Crystal & Symmetry & Case & Theory & Remark & Result \\
\hline
surface reaction CH₃NC(CH₂)NCH₂* → CH₃NC(CH₂)N* + CH₂* on η2 CuAl(001) (Al/Cu termination, b < c < a setting) & - & - & harmonic transition-state theory on rev-vdW-DF2 & this method missed its lab check on barriers & lg(k_fwd/s⁻¹) at 200 °C -2.1; lg(k_fwd/s⁻¹) at 300 °C 0.7; lg(k_fwd/s⁻¹) at 400 °C 2.6; base-10 logarithm of the per-site reverse rate constant in s⁻¹ at 300 °C and unit coverages -6.6 \\
m-hafnium dioxide & - & defect pair of a scandium-on-hafnium substitution and an interstitial hydrogen atom, charge +1, spin 1/2, about C1 symmetry & DD-PBE0 on HSE06 geometries & - & total spin-up minus spin-down population of the H atoms 0.00 electrons; total spin-up minus spin-down population of the Hf atoms -0.03 electrons; total spin-up minus spin-down population of the O atoms 1.04 electrons; total spin-up minus spin-down population of the Sc atoms -0.01 electrons \\
non-crystalline In₂O₃ & - & O atom (bonded to 4 In at 2.08 to 2.33 Å), defect-free, quenched sample 5 & LAK on r2SCAN geometries & such values missed their lab check; a learned potential made the glass & C_Q(¹⁷O) 1.85 MHz \\
the reaction Cu(P(CH3)3)(acac)* → Cu(acac)* + P(CH3)3* on Al-terminated θ-CuAl2(001) precovered with 5.5 CH3 per nm² & - & 1.83 nm² cell, acac: acetylacetonate & rev-vdW-DF2 & this method missed its lab check on clean surfaces' barriers; the surface itself rearranges; the layer rearranges into a higher form than its reference, and a lower one may exist; it may split as it lands; the saddle has no imaginary mode on a rigid slab; further bonds break past the saddle & activation energy (Ea) relative to the adsorbed reactant state 1.52 eV \\
antimonselite (antimony(III) selenide) & - & phosphorus-on-selenium substitution, on the 4c site with 3 Sb neighbours at a mean 2.87 Å & DD-RSH-CAM & - & P–Se nearest-neighbour bond length for charge +1 2.31 Å; off-center displacement of P (charge state +1) 0.71 Å; P–Sb nearest-neighbour bond length for charge -1 2.57 Å; off-center displacement of P (charge state -1) 0.09 Å \\
reaction H2O* → OH* + H* on Si-terminated IrSi(011) (axes b < a < c) precovered with 5.1 OH per nm² & - & 1.57 nm² cell & RPBE//rev-vdW-DF2 & the layer rearranges into a higher form than its reference, and a lower one may exist & reverse activation energy relative to the separately adsorbed products 0.89 eV \\
reaction Ni(tmeda)Cl2* → NiCl2* + tmeda* on Al/Ni-terminated NiAl(110) precovered with 5.5 C2H5 per nm² & - & 1.64 nm² cell, tmeda: tetramethylethylenediamine & harmonic transition-state theory on optB88-vdW//rev-vdW-DF2 & the same calculation in rev-vdW-DF2 missed its lab check on clean surfaces' barriers; the layer has a lower arrangement that the search missed; the search may have missed a lower arrangement of the layer; DFT didn't follow the whole path; may be too fast, as any rise to the separated fragments isn't counted & lg(k_fwd/s⁻¹) at 200 °C 6.2; lg(k_fwd/s⁻¹) at 300 °C 7.5; lg(k_fwd/s⁻¹) at 400 °C 8.4 \\
Pca2_1 ZrO₂ (001) slab in vacuum (6 cation layers) & - & polar axis c, 1×2 cell, with 2 × (OH⁻ added on the positive face and H⁺ added on the negative face), doped with 1 Zn for Zr and 1 O vacancy per 53 Å² cell, dopants in the middle layers & r2SCAN+rVV10 & not checked against measurements; the doped film is only metastable; includes a rearrangement of a face & Zn solution energy with wurtzite ZnO as source and monoclinic ZrO₂ as sink 0.866 eV per Zn \\
Si₂Cl₆* → 2 SiCl₃* on Si-terminated CoSi₂(111) with 5.4 nm⁻² of preadsorbed Co & - & 1.12 nm² cell & optB88-vdW//rev-vdW-DF2 & the same calculation in rev-vdW-DF2 missed its lab check on clean surfaces' barriers; the path may rise further; only an estimate, as no saddle converged & activation energy (Ea) relative to the adsorbed reactant state 0.10 eV; energy of the activated complex relative to the reactant in the gas phase -1.13 eV \\
beta-Si3N4 & P63/m & Al on Si's site next to C on Si's site, in its lowest form at each charge & HSE06 & the supercell may bias an open shell's anisotropy; not checked against measurements & change in defect formation energy at -1.5% volumetric strain under hydrostatic deformation, charge state 0 -12 meV; change in defect formation energy at +1.5% volumetric strain under hydrostatic deformation, charge state 0 -1 meV; formation energy at -2% (001) biaxial strain relative to the unstrained crystal, q = 0 221 meV; formation energy at +2% (001) biaxial strain relative to the unstrained crystal, q = 0 -357 meV; formation enthalpy change of the defect in charge state 0 with uniaxial loading along [100] to -1% strain, preferred orientation -64 meV; formation enthalpy change of the defect in charge state 0 with uniaxial loading along [100] to +1% strain, preferred orientation -122 meV \\
4H-silicon carbide & - & defect pair of an oxygen-on-carbon substitution and an interstitial hydrogen atom, on the quasi-cubic site of C, net spin 1 μB at charge 0 and 0 μB at charge -1, in a metastable form at charge 0 & HSE06 & from an extrapolated curve; such values missed their lab check & E_rel (q = -1, from the q = 0 geometry) 0.80 eV \\
pristine tantalum (110) substrate & - & surface Ta atom (bonded to 10 Ta, and to Mo and Cl of the adsorbate; level with the adsorbate-free surface's top heavy atom) beside reacted MoCl5 (split into Mo (on Ta) and 5 × Cl (on Ta)), coverage 0.81 per nm² & RPBE ΔSCF on r2SCAN+rVV10 geometries & its lab check passed, but had no case like this; other products may be lower & Ta 4f7/2 core-level binding energy relative to EF (calibrated against one experimental peak) 21.89 eV; ΔBE(Ta 4f7/2) vs. the substrate peak 0.32 eV \\